Simulation summary

Q: What does PBE give for the (010) surface of NbIrGe (Pnma) (3.9 Å film)?
A: The nearest-neighbor distance averaged over all atoms is 2.541 Å, the slab thickness d between the centres of the outermost atoms is 3.051 Å and the minimum nearest-neighbour distance is 2.504 Å.